First-principles data

* Ag2SbPS6 in Cm: HSE06@PBE theoretical bandgap energy 1.66 eV
* orthorhombic SnHfN$_{2}$ in Ima2, #46: optB88-vdW theoretical bandgap energy 1.86 eV